{"compound": "cubic ordered Sn0.375Ge0.625", "space_group": "P-43m", "method": "GFN1-xTB (tight binding)", "estimated Vickers hardness (empirical correlation) [GPa]": 3.641, "polycrystalline longitudinal elastic wave velocity vl [km/s]": 4.245, "transverse sound velocity vt of the polycrystalline aggregate [km/s]": 2.092, "elastic Debye temperature θD [K]": 232.8}
{"compound": "trigonal ordered AlP0.5Sb0.5", "space_group": "P3m1", "system": "uniaxial [11-20] strain of -1.5%, laterally clamped", "method": "MS2", "hole effective mass mh* harmonically averaged over directions [mₑ]": 0.296}
{"compound": "Mn5FeAs4", "space_group": "Cmc21", "method": "DFT (PBE)", "ΔEf [eV per atom]": -0.14}
{"compound": "tetragonal Al3NiRhCo", "space_group": "P4mm", "method": "DFT (PBE)", "magnetic moment [μB/atom]": 0.08}